compound; system; method; remark; energy change on moving the solute from a substitutional site in bulk Cu to the segregation site [eV]
Ru at the Σ7(111) twist GB in fcc Cu; on the most open Cu site of the GB, 1 solute/1.16 nm²; r²SCAN; this method missed its lab check; 0.11